Calculated properties

[r²SCAN] zinc blende indium arsenide (F-43m, no. 216), Sb dopant on an In site (Sb_In), q = +2 (remark: the host's gap nearly or wholly closes in this functional): stretching force constant between Sb and As (the 4 nearest As) = 5.0 eV/Å²